Simulation summary

[PBEsol] ordered Hg₀.₂₅Mg₀.₁₂₅Cd₀.₆₂₅Te (Pm, no. 6) (remark: doubtful: the gap is so narrow that the bands may be inverted): reciprocal of the direction-averaged inverse hole effective mass = 0.072 m_e
[TASK] Cs₂PoAt₆ (Fm3̄m, no. 225) (remark: doubtful): reciprocal of the direction-averaged inverse hole effective mass = 0.882 m_e